First-principles data

According to r2SCAN+U, orthorhombic Rb2PuF5 (Pnma) has an EFG V_zz (Rb) of -3.06 ×10²¹ V/m², a quadrupole asymmetry parameter for rubidium of 0.93, a modulus of the rubidium nuclear quadrupole coupling e²Qq/h of 9.89 MHz and a highest nuclear quadrupole resonance frequency of rubidium of 5.61 MHz.

At the DFT (r2SCAN) level, monoclinic Ba2ZnGa3 (Cm) shows an EFG V_zz (Zn) of 0.86 ×10²¹ V/m², a quadrupole asymmetry parameter for zinc of 0.80, a modulus of the zinc nuclear quadrupole coupling e²Qq/h of 2.55 MHz and a highest nuclear quadrupole resonance frequency of zinc of 0.698 MHz.

At the DFT (r2SCAN) level, HfCoSi (Pnma) shows an EFG V_zz (Hf) of -9.75 ×10²¹ V/m², a quadrupole asymmetry parameter for hafnium of 0.40, a modulus of the hafnium nuclear quadrupole coupling e²Qq/h of 794 MHz, a highest nuclear quadrupole resonance frequency of hafnium of 168 MHz, an EFG V_zz (Co) of 3.72 ×10²¹ V/m² and a quadrupole asymmetry parameter for cobalt of 0.87.

At the DFT (r2SCAN) level, monoclinic Sr2Au2In (C2/c) shows an EFG V_zz (Sr) of 3.47 ×10²¹ V/m², a quadrupole asymmetry parameter for strontium of 0.67, a modulus of the strontium nuclear quadrupole coupling e²Qq/h of 25.6 MHz, a highest nuclear quadrupole resonance frequency of strontium of 4.10 MHz, an EFG V_zz (In) of -1.92 ×10²¹ V/m² and a quadrupole asymmetry parameter for indium of 0.91.

At the DFT (r2SCAN) level, orthorhombic ZrWAl (Imma) shows an EFG V_zz (Zr) of -3.44 ×10²¹ V/m², a quadrupole asymmetry parameter for zirconium of 0.06, a modulus of the zirconium nuclear quadrupole coupling e²Qq/h of 14.7 MHz, a highest nuclear quadrupole resonance frequency of zirconium of 4.39 MHz, an EFG V_zz (W) of 8.96 ×10²¹ V/m² and a quadrupole asymmetry parameter for tungsten of 0.83.

At the DFT (r2SCAN) level, cubic WNi4Pd (F-43m) shows an EFG V_zz (W) of 0.00 ×10²¹ V/m², an EFG V_zz (Ni) of -3.04 ×10²¹ V/m², a quadrupole asymmetry parameter for nickel of 0.00, a modulus of the nickel nuclear quadrupole coupling e²Qq/h of 11.9 MHz, a highest nuclear quadrupole resonance frequency of nickel of 5.94 MHz and an EFG V_zz (Pd) of 0.00 ×10²¹ V/m².

According to DFT (r2SCAN), NbVW2 (Immm) has an EFG V_zz (Nb) of -3.72 ×10²¹ V/m², a quadrupole asymmetry parameter for niobium of 0.00, a modulus of the niobium nuclear quadrupole coupling e²Qq/h of 28.8 MHz, a highest nuclear quadrupole resonance frequency of niobium of 4.80 MHz, an EFG V_zz (V) of 1.88 ×10²¹ V/m² and a quadrupole asymmetry parameter for vanadium of 0.51.

According to DFT (r2SCAN), monoclinic Ti6VMn2 (C2/m) has an EFG V_zz (V) of 1.39 ×10²¹ V/m², a quadrupole asymmetry parameter for vanadium of 0.39, a modulus of the vanadium nuclear quadrupole coupling e²Qq/h of 1.75 MHz, a highest nuclear quadrupole resonance frequency of vanadium of 0.369 MHz, an EFG V_zz (Mn) of -0.66 ×10²¹ V/m² and a quadrupole asymmetry parameter for manganese of 0.39.